r2SCAN+rVV10 predicts that Pt(MeCp)Me3 adsorbed on hydroxylated α-Al2O3(0001), with 15.3 bridging OH per nm² (molecular adsorption, coverage 0.73 nm⁻²) (remark: not checked against measurements) has an adsorption energy (negative if bound) of -0.77 eV.

CCSD(T)-corrected RPA+rSE//r2SCAN+rVV10 gives H2O on the siloxane-terminated α-quartz SiO2(0001) surface (molecular adsorption, coverage 0.70 nm⁻²) (remark: not checked against measurements) an adsorption energy (negative if bound) of -0.16 eV.